Simulation summary

PET-OMat-S (machine-learned potential) gives a neutral vacant silicon site (Va$_{\mathrm{Si}}$) (site 1 of 2) in MgRh$_2$Zn$_3$Si$_2$ in P3m1, trigonal (32-atom cell, from the pure elements) a defect formation energy of 1.8 eV.
BEEF-vdW predicts that neutral carbon in an interstitial position (C$_{\mathrm{i}}$) in AgCu$_7$ in Cmmm, orthorhombic (32-atom cell, Cu-rich) (remark: doubtful: it includes the strain energy of another functional's geometry) has a defect formation energy of 2.9 eV.
LDA gives a neutral vacant lithium site (Va$_{\mathrm{Li}}$) in Li$_2$PdBr$_6$ in P$\bar{3}$1m, trigonal (27-atom cell, from the pure elements) (remark: doubtful: it includes the strain energy of another functional's geometry) a defect formation energy of 4.2 eV.
SOGGA gives a neutral Pt vacancy (next to 2 Fe, 7 Ni and 3 Pt) in Fe2Pt5Ni5 in C2/m (36-atom cell, from the pure elements) (remark: doubtful: it includes the strain energy of another functional's geometry) a defect formation energy of 2.5 eV.
PBEsol+D3 gives neutral antisite nitrogen on the phosphorus sublattice (N$_{\mathrm{P}}$) in Al$_5$NP$_4$ in I$\bar{4}$, tetragonal (30-atom cell, from the pure elements) (remark: doubtful: it includes the strain energy of another functional's geometry) a defect formation energy of -0.3 eV.
optPBE-vdW predicts that neutral copper in an interstitial position (Cu$_{\mathrm{i}}$) in InAl$_7$P$_5$As$_3$ in Cm, monoclinic (32-atom cell, from the pure elements) (remark: doubtful: it includes the strain energy of another functional's geometry) has a defect formation energy of 2.2 eV.
MS-B86bl gives a neutral vacant silver site (Va$_{\mathrm{Ag}}$) in NbAgIn$_2$ in P4/mmm, tetragonal (32-atom cell, from the pure elements) (remark: doubtful: it includes the strain energy of another functional's geometry) a defect formation energy of 0.9 eV.
optB88-vdW predicts that a neutral Se vacancy defect (Vac_Se) (next to 2 Mo and 1 Ti) in WTiMo2Se8 in Pmm2, #25 (24-atom supercell, referenced to the pure elements) (remark: doubtful: it includes the strain energy of another functional's geometry) has a defect formation energy of 2.2 eV.
MS-PBEl gives a neutral native tin interstitial (Sn$_{\mathrm{i}}$) in Sn$_2$Pt$_2$S$_3$Se$_5$ in P3m1, trigonal (48-atom cell, from the pure elements) (remark: doubtful: it includes the strain energy of another functional's geometry) a defect formation energy of 1.2 eV.
PBEsol predicts that a neutral Pd-on-Zn antisite in RhPdZnGa in P4mm (32-atom cell, from the pure elements) has a defect formation energy of 0.7 eV.
r2SCAN predicts that a neutral Ni-on-Al antisite (8-fold site) in PtNi6AgAl8 in Cmmm (32-atom cell, from the pure elements) has a defect formation energy of 1.2 eV.
LDA gives a neutral vacant magnesium site (Va$_{\mathrm{Mg}}$) in MgLaGa$_2$Al in I$\bar{4}$m2, tetragonal (25-atom cell, from the pure elements) (remark: doubtful: it includes the strain energy of another functional's geometry) a defect formation energy of 1.1 eV.